First-principles data

fluorinated (-111) facet of m-HfO2 carrying 18.3 F per nm², recoil ejection of HfF from the surface, kick along the outward normal to the group HfF as a whole, which has 4 Hf-O and 4 Hf-F bonds to the surface and whose Hf lies 2.02 Å below the highest atom, 1.31 nm² cell at 0 K, one trajectory after a recoil of 12.42 eV by r2SCAN molecular dynamics (remark: may be off, as the trajectory didn't conserve energy well) => angle of its flight from the normal (as the HfF3 comes clear) 9 degrees, kinetic energy of its lateral motion (as the HfF3 comes clear) 0.07 eV, kinetic energy of its rotation and vibration (as the HfF3 comes clear) 0.62 eV, kinetic energy of the slab (as the HfF3 comes clear) 2.05 eV, largest displacement in the slab (as the HfF3 comes clear) 1.28 Å